Compound & Space group & System & Method & Remark & Result \\
\hline
monoclinic Mg2CdZn2O5 & C2, monoclinic & neutral zinc vacancy (V_Zn), pure-element reservoirs, 30-atom supercell & MACE-MPA-0+D3(BJ) (machine-learned potential) & - & formation energy 4.9 eV \\
orthorhombic copper germanium selenide & Imm2, orthorhombic & - & DFT-LDA & - & mean density of states in a window of roughly ±0.2 eV centred on EF 0.152 states/eV per atom \\
tetragonal TmFe2Si2 & I4/mmm, tetragonal & - & PBEsol+SOC & - & magnetization M 0.5 Bohr magnetons per atom \\
monoclinic Ga5AlNP5 & Pm, monoclinic & neutral lithium interstitial (Li_i), pure-element reservoirs, 24-atom supercell & DFT (PBEsol) & - & formation energy 0.0 eV \\
monoclinic InGaAlSb3 & P2, monoclinic & substitutional thallium on the indium site (Tl_In), substitution level 1/4 & r²SCAN+D3(BJ) & - & substitutional energy 0.7 eV \\
trigonal ScInW2O8 & P-3m1, trigonal & neutral oxygen vacancy (V_O) (1-fold site), 36-atom supercell & HSE06 hybrid DFT & - & average displacement of first-nearest-neighbor atoms away from the defect site 0.313 Å; maximum displacement of a host atom from its unrelaxed position 0.313 Å \\
tetragonal ZrGaAl2 & P4/mmm, tetragonal & neutral zirconium self-interstitial (Zr_i), 32-atom supercell & DFT (PBEsol) & - & mean density of states in a window of roughly ±0.4 eV centred on EF 0.443 states/eV per atom \\
Ir3Rh2 & I4/mmm & (110) surface, 7.6 Å film & vdW-DF & doubtful: it includes the strain energy of another functional's geometry & γ_surf 2.6 J m-2 \\